Within DFT (r2SCAN), Mo$_2$NiSi$_2$ [P4/mbm] (remark: doubtful) is found to have a phonon-limited resistivity at 300 K of 93 μΩ cm.
Within DFT (r2SCAN), MgTiIrZn [F-43m] is found to have a phonon-limited resistivity at 300 K of 39 μΩ cm.